{"formula": "the reaction Ru(dmbd)(CO)3* → Ru(dmbd)(CO)2* + CO* on Ru(0001)", "case": "dmbd: 2,3-dimethylbutadiene", "xc": "RPBE//rev-vdW-DF2", "remark": "the top lies below the separated reactants or products", "Ea,app (from the gas-phase reactant) [eV]": -0.95}
{"formula": "reaction MoCp(CO)2(NO)* → MoCp(CO)(NO)* + CO* on Mo(110) precovered with 11.4 H per nm²", "case": "cell cross-section 1.75 nm^2", "xc": "rev-vdW-DF2", "remark": "this method missed its lab check on clean surfaces' barriers; the barrier may be too high, as the path starts above the reactants' lowest state", "Ea,app (from the gas-phase reactant) [eV]": -4.19, "TS energy shift, covered minus clean surface, gas-referenced [eV]": 1.40}